With r2SCAN+rVV10 on rev-vdW-DF2 geometries, we obtain for an ordered monolayer of the aminosilane C22H49NSi (O-H* + R-SiMe2(NMe2) → O-SiMe2R* + HNMe2, R = octadecyl) on α-quartz SiO2(0001) with 9.7 geminal silanols per nm² (remark: not checked against measurements; a small difference, which magnifies errors) a differential reaction energy per molecule from 1.95 to 2.44 molecules/nm² (negative = favorable) of -1.4 eV and a differential reaction energy per molecule from 2.44 to 3.25 molecules/nm² (negative = favorable) of -0.4 eV.
With r2SCAN+rVV10, we obtain for an inhibitor layer of butylamine (bound by BuNH2 → C4H10N* + ½ H2) on clean Cu(111) surface (simulation cell cross-section 1.48 nm²) (remark: this method missed its lab check on layers' densities and losses; the full layer is unfavourable at 200 °C and 100 Pa) a reaction energy per molecule for raising the grafting density from 5.4 to 6.1 nm⁻² of -0.01 eV and a reaction energy per molecule for raising the grafting density from 6.1 to 6.7 nm⁻² of 2.13 eV.
With optB88-vdW on rev-vdW-DF2 geometries, we obtain for an ordered monolayer of the thiol C6H6S (R-SH → RS* + H*, R = phenyl, H* on a surface anion) on bare monoclinic HfO2(-111) (remark: not checked against measurements; a small difference, which magnifies errors; at one density or more, protons moved, so the layer isn't quite the equation's product) a differential reaction energy per molecule from 2.29 to 4.58 molecules/nm² (negative = favorable) of -0.9 eV.
With HSE06-D3(BJ)//r2SCAN+rVV10, we obtain for an inhibitor layer of 1,3-diisopropylimidazol-2-ylidene (bound by IiPr → IiPr*) on a-Al₂O₃ (7.2 OH/nm²) (simulation cell cross-section 1.11 nm²) (remark: r2SCAN+rVV10 missed its lab check on layers' densities and losses; one more molecule would fit; one patch of a glass that a learned potential made; the slab has a lower form) a reaction energy per molecule for raising the grafting density from 0 to 0.9 nm⁻² of -2.05 eV and a reaction energy per molecule for raising the grafting density from 0.9 to 1.8 nm⁻² of -0.53 eV.